Simulation summary

Calculations on AlB2N3 (No. 119) (ε_biax = -1% in the (100) plane) with PBEsol+D3(BJ) (remark: doubtful) yield a hole mass (harmonic mean over directions) of 0.809 m_e. With DFT (PBEsol), we obtain for CaCdC2O6 (R-3) a hole mass (harmonic mean over directions) of 1.933 m_e, a shear modulus (Hill average) of 32.91 GPa, a Young's modulus (Hill average) of 88.06 GPa, a highest zone-centre vibration of the computed cell of 1409 cm⁻¹, an energy of mixing from CaCO3 and CdCO3 in the R-3c structure of -0.675 meV/atom and a Poisson's ratio (Hill average) of 0.338. With optB88-vdW, we obtain for AlN4Sc3 (No. 139) (ε_biax = -0.5% in the (001) plane) a hole mass (harmonic mean over directions) of 0.327 m_e. Calculations on MgO2Zn (No. 123) (+1.5% shear, axes [001] and [100]) with r2SCAN meta-GGA (remark: doubtful) yield a hole mass (harmonic mean over directions) of 0.765 m_e. Calculations on hexagonal La2O2S (No. 164) (P = 16 GPa) with DFT (PBEsol) yield a hole mass (harmonic mean over directions) of 1.585 m_e, a shear modulus (Hill average) of 63.11 GPa, a Young's modulus (Hill average) of 169.0 GPa, an elastic constant C11 of 255.0 GPa and an elastic constant C12 of 152.8 GPa. Calculations on AlN (biaxially strained by +2% in the (0001) plane, cell otherwise fixed) with GLLB-SC yield a hole mass (harmonic mean over directions) of 0.707 m_e. Calculations on N2SiZn (No. 160) (ε_biax = -1.5% in the (0001) plane) with PBEsol+D3(BJ) yield a hole mass (harmonic mean over directions) of 0.610 m_e. With DFT (PBEsol), we obtain for zinc-blende BP (No. 216) (P = 2 GPa) a hole mass (harmonic mean over directions) of 0.277 m_e. With DFT (PBEsol), we obtain for SSr4Te3 (No. 221) a hole mass (harmonic mean over directions) of 0.343 m_e, a shear modulus (Hill average) of 23.83 GPa, a Young's modulus (Hill average) of 59.23 GPa, a highest zone-centre vibration of the computed cell of 148.1 cm⁻¹, an energy of mixing from SrS and SrTe in the Fm-3m structure of 68.97 meV/atom and a Poisson's ratio (Hill average) of 0.243. With r2SCAN meta-GGA, we obtain for CdPbS2 (No. 115) a hole mass (harmonic mean over directions) of 0.809 m_e. Calculations on Cs2HgO2 (No. 139) with GLLB-SC yield a hole mass (harmonic mean over directions) of 1.715 m_e. Calculations on rock-salt RbF (Fm-3m) (at 2 GPa) with DFT-LDA yield a hole mass (harmonic mean over directions) of 1.998 m_e. Calculations on MgZnSSe (Pmm2) (+2.4% biaxial strain in the (010) plane) with DFT (PBEsol) yield a hole mass (harmonic mean over directions) of 0.381 m_e, a shear modulus (Hill average) of 22.09 GPa, a Young's modulus (Hill average) of 58.31 GPa, an energy relative to the unstrained cell of 7.448 meV/atom and a mean in-plane stress, positive in tension of 2.428 GPa. With LDA (VWN), we obtain for 2H-S2Sn (No. 164) a hole mass (harmonic mean over directions) of 0.617 m_e. Calculations on rock-salt BaTe (ε_biax = -2% in the (110) plane) with mBJ yield a hole mass (harmonic mean over directions) of 0.462 m_e. With MS2, we obtain for AgCl6Cs2Sb double perovskite (P = 2 GPa) a hole mass (harmonic mean over directions) of 0.360 m_e. With LAK, we obtain for Al3AsSb2 (P3m1) (+1.5% uniaxial strain along [0001]) a hole mass (harmonic mean over directions) of 0.216 m_e, an energy relative to the unstrained cell of 2.187 meV/atom and a uniaxial stress, positive in tension of 1.657 GPa. Calculations on AlB3N4 (No. 8) with DFT-LDA yield a hole mass (harmonic mean over directions) of 0.962 m_e and an energy of mixing from AlN and BN in the P63mc structure of 288.7 meV/atom. Calculations on Al4As3P (No. 160) with DFT (PBEsol) yield a hole mass (harmonic mean over directions) of 0.264 m_e, a shear modulus (Hill average) of 40.86 GPa, a Young's modulus (Hill average) of 103.9 GPa, an elastic constant C11 of 138.0 GPa and an elastic constant C12 of 48.66 GPa. With PBE+D3, we obtain for InP (uniaxial strain ε = +2.4% along [110]) a hole mass (harmonic mean over directions) of 0.114 m_e. Experiment gives unstrained InP (F-43m) a hole mass of 0.6 m_e (300 K). With DFT (PBEsol), we obtain for Al2GaP3 (No. 119) ([001] axis strained by +1.6%, remaining dimensions unchanged) a hole mass (harmonic mean over directions) of 0.301 m_e, an energy relative to the unstrained cell of 1.996 meV/atom and a uniaxial stress, positive in tension of 2.046 GPa. With rev-vdW-DF2, we obtain for GaN3Sc2 (No. 139) a hole mass (harmonic mean over directions) of 0.347 m_e. With DFT (PBEsol), we obtain for Br3ClK4 (No. 221) a hole mass (harmonic mean over directions) of 1.314 m_e, a shear modulus (Hill average) of 8.55 GPa, a Young's modulus (Hill average) of 21.80 GPa, a highest zone-centre vibration of the computed cell of 132.5 cm⁻¹, an energy of mixing from KCl and KBr in the Fm-3m structure of 6.547 meV/atom and a Poisson's ratio (Hill average) of 0.275. Calculations on MgO (uniaxial strain ε = -1.6% along [001]) with DFT (PBE) yield a hole mass (harmonic mean over directions) of 0.862 m_e. With DFT-LDA, we obtain for GaN4Sc2Y (No. 65) a hole mass (harmonic mean over directions) of 0.343 m_e. Calculations on Ca4OSe3 (No. 221) with DFT-LDA yield a hole mass (harmonic mean over directions) of 0.472 m_e, a shear modulus (Hill average) of 42.64 GPa, a Young's modulus (Hill average) of 104.6 GPa, a highest zone-centre vibration of the computed cell of 269.6 cm⁻¹, a Poisson's ratio (Hill average) of 0.226 and a longitudinal speed of sound in a polycrystal of 5.557 km/s. With DFT-LDA, we obtain for OZn (ε_biax = +1.5% in the (0001) plane) a hole mass (harmonic mean over directions) of 0.499 m_e, an energy relative to the unstrained cell of 3.413 meV/atom and a mean in-plane stress, positive in tension of 3.229 GPa. In experiments on unstrained OZn (wurtzite, P63mc), the hole mass is 0.59 m_e. Calculations on AsCNaO (No. 160) with DFT-LDA (remark: doubtful) yield a hole mass (harmonic mean over directions) of 1.170 m_e. With DFT-LDA, we obtain for fluorite CdF2 (biaxially strained by +2.4% in the (001) plane, cell otherwise fixed) (remark: doubtful) a hole mass (harmonic mean over directions) of 2.666 m_e. Calculations on GeLiO4P (No. 82) with WC (remark: doubtful) yield a hole mass (harmonic mean over directions) of 2.551 m_e. With DFT (PBE), we obtain for rutile SnO2 (P42/mnm) (+2.25% biaxial strain in the (001) plane) a hole mass (harmonic mean over directions) of 1.506 m_e, an energy relative to the unstrained cell of 9.780 meV/atom and a mean in-plane stress, positive in tension of 5.550 GPa. Calculations on vacancy-ordered double perovskite Cs2SnCl6 (Fm-3m) with GLLB-SC (remark: doubtful) yield a hole mass (harmonic mean over directions) of 2.080 m_e.